Calculated properties

Calculations on N on Se's site in Cu2MgSiTeSe3 (Cm) (site 2a at 0.89 0 0.74) with DFT-HSE06 (remark: further charges may be stable) yield an acceptor ionization energy (-/0) of 0.42 eV and a (-/0) charge transition level below the CBM of 1.36 eV.
With PBE0, we obtain for a N-on-O substitution complexed with a Sr-on-Hf substitution in monoclinic hafnium(IV) oxide (remark: the host may rearrange around N_O–Sr_Hf(+4); N_O–Sr_Hf(+4) may not be converged) a (3+/4+) charge transition level above the VBM of 0.75 eV.
Calculations on a Se vacancy in rock-salt calcium monoselenide (Fm-3m) with r²SCAN+rVV10 with HSE06 band edges (remark: further charges may be stable) yield a (+/2+) charge transition level above the VBM of 1.19 eV, a (+/2+) charge transition level below the CBM of 1.77 eV, a (0/+) charge transition level above the VBM of 2.31 eV and a donor ionization energy (0/+) of 0.65 eV.
With r²SCAN with HSE06 band edges, we obtain for Zr on Lu's site in LuBiO3 (Pnma) a (-/+) charge transition level above the VBM of 2.79 eV and a (-/+) charge transition level below the CBM of 1.17 eV.